At the rigid-ion Morse (force field) level, cuprite (Cu2O) (+1.5% [111] uniaxial strain) (remark: without LO-TO splitting) shows a highest zone-center phonon frequency of 704 cm⁻¹. When unstrained Cu2O (Pn-3m) is measured, the highest zone-centre phonon is 79 meV (Γ4- (Γ15-) mode).

At the DFT (PBE) level, CaRh2O4 (space group Fd-3m) (+4.5% uniaxial strain along [111], other dimensions held) (remark: doubtful) shows an energy relative to the unstrained cell of 17.70 meV/atom.

At the r2SCAN meta-GGA level, Ta3Mn3Sb2 (space group Pmm2) (+2.4% biaxial strain in the (010) plane) shows a density of states within about 0.2 eV of the Fermi level of 0.859 states/eV per atom, a spin polarisation near the Fermi level of -6.42 % and a largest spin moment on one atom of 3.499 μB.

At the TPSS level, LaSb3O8 (space group Cm) shows a hole mass (harmonic mean over directions) of 2.126 m_e.

According to DFT (PBEsol), cotunnite-type H2Sr (space group Pnma) (remark: without LO-TO splitting) has a highest zone-center phonon frequency of 1059 cm⁻¹.

At the DFT (PBE) level, HfO4Si (space group P2_1) shows a mean electron effective mass of 1.18 electron masses.

At the SCAN level, C6HfSi5 (space group P3m1) shows a computed band gap of 1.32 eV.

According to r2SCAN meta-GGA, AlGa2SbAs2 (space group P3m1) (remark: doubtful: the gap is so narrow that the bands may be inverted) has a hole mass (harmonic mean over directions) of 0.126 m_e.

According to rVV10, Sn5Cd3O8 (tin cadmium oxide) (space group Cm) (ε_biax = -1.2% in the (001) plane) has a computed band gap of 0.36 eV.

At the r2SCAN meta-GGA level, Li4CoO3 (lithium cobalt oxide) (space group Cc) shows a net magnetic moment of 0.38 μB per atom.

According to DFT (PBE), TaNbV (space group Imma) (-2.25% biaxial strain in the (001) plane, other dimensions held) has a mean distance to the nearest neighbour of 2.706 Å, a shortest distance from V to its first shell of neighbours of 2.540 Å and a longest distance from V to its first shell of neighbours of 2.584 Å.

At the DFT (PBE) level, PdSb3 (palladium antimonide) (space group Im-3) shows a density of states within about 0.4 eV of the Fermi level of 0.479 states/eV per atom.

At the MACE-MPA-0+D3(BJ) (machine-learned potential) level, GaVO4 (gallium vanadium oxide) (space group Cmmm) shows a lowest optical phonon at the zone centre (negative if imaginary) of -229.1 cm⁻¹.

According to DFT (PBE), GeSiTaTi (space group Pmm2) (remark: doubtful: it includes the strain energy of another functional's geometry) has a formation energy of -0.30 eV per atom.

According to AM05, BLiSe2 (space group Cm) (remark: doubtful: it relaxed to a cell whose proportions differ from the given one's by over 8%) has a formation energy of -0.37 eV per atom.

According to DFT (PBEsol), RbCu4S3 (rubidium copper sulfide) (space group P4/mmm) has a density of states within about 0.2 eV of the Fermi level of 0.458 states/eV per atom.